Simulation summary

Calculations on a C atom (bonded to 3 H and O; one of 5 alike) of gaseous pentamethoxotantalum (Ta(OMe)5) (free molecule) with r²SCAN ΔSCF on r²SCAN+rVV10 geometries (remark: its lab check passed, but lacked some of these elements) yield a C 1s binding energy (referenced to the vacuum level, calibrated to one measured line) of 291.82 eV, a C 1s core-level shift with respect to C bound to 4 H atoms in gaseous CH4 of 0.98 eV, an initial-state part of BE(C 1s) − BE(1s of C bonded to 4 H in CH4 gas) of 1.63 eV and a screening term in ΔEB(C 1s) relative to C bound to 4 H in CH4(g) of -0.65 eV. With r²SCAN+rVV10, we obtain for Al-substituted Pbca Hf0.5Zr0.5O2 (antipolar orthorhombic), Al/(all cations) = 6.25%, compensating O vacancy site fraction = 1.56% (polar-phase (111) in-plane lattice, ε∥ = +1%, this phase in its lowest-energy epitaxial orientation, single quasirandom Hf15Zr15Al2O63 supercell) (remark: not checked against measurements) a shortest axis of the pseudocubic unit cell of 5.016 angstrom, a length of the middle pseudocubic axis of 5.074 angstrom and a longest pseudocubic lattice parameter of 5.238 angstrom. With r2SCAN, we obtain for the Ca_Sn defect in rutile SnO2 (net charge -2 e) a smallest eigenvalue of the on-site force-constant matrix of Ca of 9.2 eV/Å², an intermediate principal value of the onsite force-constant tensor Φii of the calcium atom of 15.9 eV/Å² and an on-site force constant of Ca along the stiffest direction of 18.2 eV/Å². Calculations on the N_i-Bi_Si associate in Si (charge +1, Cs symmetry, local vibrational mode: the 2nd highest of 3) with r2SCAN yield a change in harmonic vibrational frequency on ¹⁵N labelling of the ¹⁴N atom of the defect of -18.3 cm^-1. Calculations on CuLaSi (space group #194) (geometry optimized at the r²SCAN level) with PBEsol yield a Sharvin conductance per unit area through the (0001) plane of 0.134 ×10¹⁵ S/m², a Sharvin conductance per unit area through the (10-10) plane of 0.271 ×10¹⁵ S/m², a Sharvin conductance per unit area through the (11-20) plane of 0.268 ×10¹⁵ S/m² and a Sharvin conductance per unit area through the (10-11) plane of 0.260 ×10¹⁵ S/m². Calculations on H_i migration in Rh (path: the lowest for long-range travel) with PBEsol (remark: this method missed its lab check) yield an activation volume for migration (positive when the barrier increases with pressure) of 1.2 Å³, a lowest slope of migration energy vs. tensile biaxial strain in the (111) plane among hop orientations of -83 meV/%, a dE_m/dε for in-plane biaxial strain, (111) plane (ε > 0 in tension, max. over orientations) of -16 meV/% and a strain sensitivity of the diffusion (migration) barrier, ∂Em/∂ε, uniaxial stress along [100], tension positive of -9 meV/%. With r2SCAN, we obtain for the In_Al defect in alpha-AlF3 (space group #167) a Bader charge of the In atom in charge state 0 of 2.27 e, a Bader charge of the In atom in charge state -1 of 1.68 e and a Bader charge of the In atom in charge state -2 of 1.00 e. With r²SCAN ΔSCF on r²SCAN+rVV10 geometries, we obtain for a C atom (bonded to 2 H, N and C; one of 2 alike) of intact adsorbed SiH3(NEt2) on bare NiAl(110) (coverage 1.08 per nm²) (remark: not checked against measurements) an initial-state part of the C 1s shift (relative to C bonded to 2 H, N and C in gaseous SiH3(NEt2), after adding the adsorbate-free surface's work function) of 1.38 eV. Calculations on F ingress at the Al-terminated (100) face of RuAl (fluorine coverage 1.4 nm⁻², from the most favorable site on the surface to the most favorable one at most 2.15 Å beneath it) with rev-vdW-DF2 (remark: not checked against measurements; the saddle leads to a state with a displaced host atom) yield a pre-exponential factor at 300 °C of 3.9e+11 s⁻¹. With r²SCAN+rVV10, we obtain for the reaction BH3(g) → BH2* + H* (dissociative adsorption) at the two atoms of one dimer (bare Si and bare Si) on clean Si(001)-2×1, with one Ge atom in the nearest like top site that isn't bonded to the site (2.36 nm² cell) a R(B-Si) in the transition-state geometry, new bond of 1.97 angstrom, a R(H-Si) in the transition-state geometry, new bond of 1.52 angstrom, a d(B–H) at the TS (bond cleaved) of 1.94 angstrom and a lower bound on the imaginary frequency of the transition state of 279 cm^-1. Calculations on single Sr atom on freestanding pristine monolayer 1H-WS2 with RPBE on r²SCAN+rVV10 geometries (remark: not checked against measurements; assumes that the spin changes freely) yield a through-plane migration barrier across the sheet from the landing site of 7.47 eV. With RPBE//rev-vdW-DF2, we obtain for BC* → B* + C* on the Ru(0001) surface (remark: not checked against measurements) a ΔE_rxn (species adsorbed separately) of -0.10 eV. Calculations on nitrogen-for-sulfur substitution paired with a neighbouring sulfur vacancy within the same sulfur sublayer of free-standing 1L 2H-MoS2 with r²SCAN+rVV10 (remark: a lower bound, as the guest's own compounds aren't counted; not checked against measurements) yield a ΔEf, neutral charge state, Mo-rich, N supplied by N2 gas of 1.98 eV and a ΔEf, neutral charge state, S-rich, N supplied by N2 gas of 4.75 eV. With DD-r²SCAN, we obtain for the Ag_i defect in monoclinic HfO2 (space group #14) (net magnetization 1 μB (q = +2), 0 μB (q = +1)) (remark: one vibration describes it poorly; the host also self-traps holes; such barriers missed their lab check, and real ones can be far lower) a classical hole-capture energy barrier from the crossing of the configuration-coordinate curves, initial charge +1 of 0.10 eV and a Marcus activation energy for hole capture by the defect in charge state +1 of 0.03 eV. With ωB97M-V/SMD//B3LYP-D4, we obtain for the intermediate in the aqueous oxidation of the Si-Si bond of SiH2(OH)-SiH2F (a cluster model of silicon) by peracetic acid (3 further explicit waters, etchant at 1 mol/L, multistep oxidation; at this point: with the bond whole) a bond order (Wiberg) of the Si–Si linkage to the departing fragment of 0.92, an IAO net charge q(Si) of the central atom of 0.77 e and an IAO charge on the leaving Si of 0.89 e. With transition-state theory on r²SCAN+rVV10, we obtain for the reaction H2 → H* + H* on bare Cu(110) (1.08 nm² cell, gas at 10 Pa) (remark: this method missed its lab check on barriers) an Arrhenius Ea of the reaction from the adsorbed state at 250 °C of 0.37 eV, a log10 of the prefactor of the reaction from the adsorbed state in s⁻¹ at 250 °C of 12.6, a log10 of the forward rate constant from the adsorbed state (s⁻¹) at 250 °C of 9.1, a log10 of the backward rate constant (s⁻¹) at 250 °C of 5.0 and a log10 γ (γ = reaction probability per collision) at 250 °C of -4.4. Calculations on the reaction O-Hf(NEtMe)3* + MeNH2 → O-Hf(NHMe)(NEtMe)2* + HNEtMe (co-reactant's ligand exchange; following O-H* + Hf(NEtMe)4 → O-Hf(NEtMe)3* + HNEtMe; the grafted Hf is bonded to one O and one OH of the surface) on α-cristobalite SiO2(101) with 4.9 single Si-OH groups per nm² (surface supercell of 1.63 nm²) with r²SCAN+rVV10 (remark: not checked against measurements; includes a rearrangement after desorption; other bonds change too) yield a ΔE_des of the gaseous product of -0.49 eV. Calculations on the gas-phase dissociative ionization e⁻ + MoCl3(NMe2) → MoCl3 + NMe2⁺ + 2 e⁻ with B2GP-PLYP-D3(BJ)//ωB97X-D3(BJ) (remark: not checked against measurements; a ground state's spin is unsure; the ion is taken intact, though it has a lower isomer) yield a reaction threshold energy from thermochemistry at 0 K of 11.89 eV. Calculations on the reaction SiH3SiH2* → SiH3* + SiH2* on Si-terminated ZrSi2(021) (axes c < a < b) with rev-vdW-DF2 (remark: this method missed its lab check) yield an activation barrier relative to the adsorbed reactant of 0.48 eV. With r²SCAN+rVV10 on rescaled rev-vdW-DF2 geometries, we obtain for Ga substituting for one Mo atom in the first layer of the Mo(111) surface (remark: the same calculation in rev-vdW-DF2 missed its lab check on pure metals) a substitution energy of Ga for Mo (Ga referenced to gas-phase GaH3 minus 3/2 H2, Mo to solid Mo) of -3.05 eV and an energy of segregation from the corresponding site 5.2 Å deep to this site (negative if favorable) of -1.79 eV. Calculations on the O_i-H_i associate in α-Al2O3 (charge 0, spin 1/2, about C1 symmetry, nucleus: O with 4 Al at 1.83 to 2.04 Å, 3.81 Å from the atom with the most spin) with HSE06 (remark: this charge is never the stable one) yield a ¹⁷O principal hyperfine coupling constant (smallest in magnitude) of -8.30 MHz, a principal component of A(¹⁷O) with the second-largest magnitude of -8.37 MHz, a ¹⁷O HFC principal value Aii (greatest in magnitude) of -21.1 MHz and a core-polarization contribution to the ¹⁷O isotropic hyperfine coupling constant of 3.17 MHz. Calculations on a substrate-free ZrO2 film 3 cation layers thick, cut parallel to the (101) plane of the monoclinic P21/c crystal (no adsorbates) with LDA on r²SCAN+rVV10 geometries (remark: not checked against measurements; it may have no barrier to the lower form; only metastable) yield an E_surf (mean of both faces) of 2.1 J/m², an excess energy over the monoclinic bulk crystal (space group P21/c) of 1810.6 meV per cation and a magnitude of the vacuum-level offset between the two faces of 0.01 eV. With PBEsol + Landauer transport, we obtain for the Σ35 (513)[11-2] symmetric tilt grain boundary in fcc Ir (remark: the same calculation in r2SCAN missed its lab check) a RA product of 0.503 fΩ m², an average electron reflection coefficient of 50.7 % and a Landauer–Büttiker conductance per unit area of 1.009 ×10¹⁵ S/m². Calculations on the V_Al–C complex in ScAl3 (space group #221) (C with 3 Al and 2 Sc neighbors, incl. Al vacancy formation, μ_C from CH4 with H2 as product, μ_Al from pure Al) with r2SCAN (remark: not checked against measurements) yield an energy of solution ΔE_sol (ZPE not included) of 3.71 eV and a dissolution energy including zero-point vibrational energy of 3.15 eV. With rev-vdW-DF2, we obtain for the reaction CH2* → CH* + H* on Ni-terminated δ-Ni2Si(100) (axes b < a < c) (remark: this method missed its lab check) an activation barrier relative to the adsorbed reactant of 0.86 eV. Calculations on gaseous Ru(allyl)(cod) (name: (allyl)(1,5-cyclooctadiene)ruthenium) with ωB97M-V without VV10//ωB97X-D3(BJ) yield a permanent dipole moment of 0.88 D. With PBE0-D3(BJ)//ωB97X-D3(BJ), we obtain for the gas-phase reaction CoCp(CO)2 + Si(OH)(NH2)3 → Co(OSi(NH2)3)(CO)2 + CpH (second reactant: a molecular model of a silanol on nitride; surface modeled: silicon nitride) (remark: not checked against measurements; another of the model's groups binds in the highest saddle, which may lie too low; part of the path wasn't followed, so the barrier may be higher) an enthalpy of the singlet transition state relative to the separated reactants at 298 K of 108.2 kJ/mol. With PBEsol, we obtain for the band of the scissor of CH2 bonded to C and N (mixed with the umbrella of CH3 bonded to N; the lower in wavenumber of 2 such; one mode per cell) at the reacting site after the step Hf(NEtMe)4 → Hf(NEtMe)3* + NEtMe* on β-Si3N4(0001) with no adsorbed species (simulation cell of 1.5 nm²) (remark: not checked against measurements; the product may have lower forms) an infrared band strength per cell for out-of-plane polarisation of 0.3 km/mol. With ωB97M-V/SMD//B3LYP-D4, we obtain for the aqueous cleavage of the Si-Cl bond of Si(OH)3-Cl by OH⁻ (3 further explicit waters, etchant at 1 mol/L, direct path with no adduct) (remark: this method missed its lab check) a reactant complex (RC) electronic energy relative to infinitely separated reactants of -103.4 kJ/mol, an electronic energy of the transition state relative to the separated reactants (Si-O forms, Si-Cl breaks and 2 H transfers) of -58.0 kJ/mol and an electronic energy of the exit-channel complex relative to the separated-reactant asymptote of -196.4 kJ/mol. Calculations on gaseous SiCpF3 (name: (cyclopentadienyl)trifluorosilane) with PBE0-D3(BJ)//ωB97X-D3(BJ) (remark: not checked against measurements) yield a vertical IE of 8.92 eV and an adiabatic ionization energy (AIE) of 8.55 eV. With r²SCAN+rVV10, we obtain for layered hexagonal GaN co-doped with 16.7 cat% Mg and 16.7 cat% Si, held flat (unstressed, disorder represented by a single Ga32Mg8Si8N48 quasirandom cell) a volume per cation of 21.45 Å³ and a ratio of lattice constants c/a of 1.367. Calculations on an O vacancy near the interface of amorphous HfO2 on amorphous In2O3 (0.5 Å into the amorphous In2O3 from interface 2, total charge +1, reaction: H in the O vacancy → the vacancy + H on a nearby anion) with HISS + transition-state theory with a kT/h prefactor (remark: one path at one site in one model; an end point may not be fully relaxed; may include a change elsewhere in the stack; the products have a lower arrangement; not checked against measurements) yield a decadic logarithm of the ZPVE-corrected rate constant of the reverse reaction in s⁻¹ at 125 °C of 5.7 and a decadic logarithm of the ZPVE-corrected rate constant of the reverse reaction in s⁻¹ at 400 °C of 8.9.